| formula | space group | system | theory | remark | result |
|---|---|---|---|---|---|
| rutile ZnF$_{2}$ | - | valence-band holes | HSE06 with spin–orbit coupling | - | S (900 K, doping 1e+18 cm⁻³) 910 μV K⁻¹; S (900 K, doping 1e+19 cm⁻³) 712 μV K⁻¹; S (900 K, doping 1e+20 cm⁻³) 513 μV K⁻¹; S (900 K, doping 1e+21 cm⁻³) 314 μV K⁻¹ |
| RbIn(SeO$_{4}$)$_{2}$ | R$\bar{3}$, No. 148 | - | r²SCAN | - | maximum phonon frequency 968 cm⁻¹; average phonon frequency 371 cm⁻¹; θ$_{D}$ (from mean phonon frequency) 712 K; largest gap in the phonon spectrum 327 cm⁻¹; zero-point energy 69.1 meV/atom; specific heat capacity at constant volume c$_{V}$ (T = 298 K) 0.458 kJ/(kg K) |
| Mg$_{2}$Al$_{2}$S$_{5}$ | P$\bar{3}$m1, No. 164 | conduction-band electrons | r²SCAN with spin–orbit coupling | - | S (600 K, doping 1e+18 cm⁻³) -652 μV K⁻¹; S (600 K, doping 1e+19 cm⁻³) -454 μV K⁻¹; S (600 K, doping 1e+20 cm⁻³) -261 μV K⁻¹; S (600 K, doping 1e+21 cm⁻³) -91 μV K⁻¹ |
| C6H6CuN5 | Pmmn | holes | r²SCAN with spin–orbit coupling | - | S (300 K, doping 1e+18 cm⁻³) 735 μV K⁻¹; S (300 K, doping 1e+19 cm⁻³) 536 μV K⁻¹; S (300 K, doping 1e+20 cm⁻³) 338 μV K⁻¹; S (300 K, doping 1e+21 cm⁻³) 142 μV K⁻¹ |
| YNi$_{4}$As$_{2}$ | P4$_{2}$/mnm, No. 136 | - | r²SCAN | - | resistivity temperature coefficient α at 300 K 0.36 % per K; electrical resistivity at 77 K 6.0 μΩ-cm; ρ$_{wire}$ (8 nm, 300 K, best of three axes) 35 μΩ-cm; 300 K current-weighted mean free path of conduction electrons 4.6 nm; transport relaxation time τ$_{tr}$ (Drude model, 300 K) 15 fs; Wiedemann–Franz electronic thermal conductivity at 300 K 18 W m-1 K-1 |
| Sr$_{3}$Si$_{2}$B$_{6}$O$_{16}$ | P$\bar{1}$, No. 2 | - | r²SCAN | - | one-dimensional rms displacement of Sr atoms at 0 K 0.041 Å; one-dimensional rms displacement of Si atoms at 0 K 0.040 Å; one-dimensional rms displacement of B atoms at 0 K 0.051 Å; one-dimensional rms displacement of O atoms at 0 K 0.054 Å |
| Ba$_{2}$CaSeO$_{6}$ | Fm$\bar{3}$m, No. 225 | - | r²SCAN | - | highest polar longitudinal optical phonon frequency 680 cm⁻¹ |
| Ba$_{2}$AlSbO$_{6}$ | Fm$\bar{3}$m, No. 225 | - | r²SCAN | without LO-TO splitting | highest phonon wavenumber at q = 0 (without LO–TO splitting) 721 cm⁻¹ |
| Lu | P63/mmc | - | r²SCAN | - | vibrational free energy F$_{vib}$ at T = 50 K 14 meV/atom; vibrational free energy F$_{vib}$ at T = 100 K 6 meV/atom; vibrational free energy F$_{vib}$ at T = 200 K -26 meV/atom; vibrational free energy F$_{vib}$ at T = 298 K -70 meV/atom; vibrational free energy F$_{vib}$ at T = 600 K -251 meV/atom; vibrational free energy F$_{vib}$ at T = 1000 K -551 meV/atom |
| GdRh2B2C | I4/mmm | - | GGA-PBEsol | - | a-axis resistivity at 300 K 17 μΩ-cm; c-axis resistivity at 300 K 22 μΩ-cm |
| KYbSiS$_{4}$ | P2$_{1}$, No. 4 | 600 K | r²SCAN | - | v$_{median}$ of heat carriers along the axis of largest κ 1.8 km/s; median lifetime of heat-carrying phonons along the direction of highest thermal conductivity 3.8 ps |
| Bi6ZnO8(SO4)2 | C2 | - | r²SCAN | signs depend on the cell's orientation | piezoelectric stress coefficient e$_{14}$ 0.11 C/m2; piezoelectric stress coefficient e$_{16}$ 0.12 C/m2; piezoelectric stress coefficient e$_{21}$ 0.47 C/m2; piezoelectric stress coefficient e$_{22}$ 1.29 C/m2; piezoelectric stress coefficient e$_{23}$ 0.74 C/m2; piezoelectric stress coefficient e$_{25}$ 0.04 C/m2 |
| FeB-type TiSi | Pnma, No. 62 | - | r²SCAN | - | one-dimensional rms displacement of Ti atoms at 0 K 0.040 Å; one-dimensional rms displacement of Si atoms at 0 K 0.044 Å |
| ThAs | Fm$\bar{3}$m, No. 225 | - | PBEsol with spin–orbit coupling | - | ρ(300 K) 15.0 μΩ-cm |
| CaHPO4·2H2O | Cc | electrons | HSE06 with spin–orbit coupling | - | S (900 K, doping 1e+18 cm⁻³) -548 μV K⁻¹; S (900 K, doping 1e+19 cm⁻³) -351 μV K⁻¹; S (900 K, doping 1e+20 cm⁻³) -167 μV K⁻¹ |
| Ba$_{2}$IrO$_{3}$ | Immm, No. 71 | - | r²SCAN | - | ρ(300 K) 12.0 μΩ-cm |